DFT results

Within ωB97M-V//r²SCAN+rVV10, the etch step (*O)2SiF2 + HCl(g) → (*O)SiClF2 + *OH (HCl breaking the Si-O back bond; once the site has reacted with 1 HF) on a-SiO$_2$, surface OH number density = 4.1 per nm² (reactant-state bonds at one Si centre: r(Si–F) = 1.57/1.58 Å, r(Si–O) = 1.59/1.61 Å, cell area = 1.45 nm²) (remark: not checked against measurements; one patch of a glass that a learned potential made; one site of one small amorphous model; the surface is metastable, as it has a lower form) is found to have an energy of adsorption before the reaction step (negative if bound) of -0.38 eV, a reaction energy from the separated reactants to the product of 0.01 eV and a reaction energy from the separated reactants to the product, at the best site found of -0.08 eV.
Within rev-vdW-DF2//r²SCAN+rVV10, the etch step (*Si)2(*SiH)SiF + HF(g) → (*Si)(*SiH)SiF2 + *SiH (HF breaking the Si-Si back bond) on H-terminated Si(100)-(2×1), one H per dimer atom (1.18 nm² slab cell) (remark: not checked against measurements) is found to have an energy of adsorption before the reaction step (negative if bound) of -0.34 eV and a reaction energy from the separated reactants to the product of -0.74 eV.